Formula, Space group, Functional, V/N [Å3/atom]
Gd3TaO7, C2221, r²SCAN, 13.8
ordered Hf0.8Zr0.2N, "I4/m, No. 87", r²SCAN, 11.7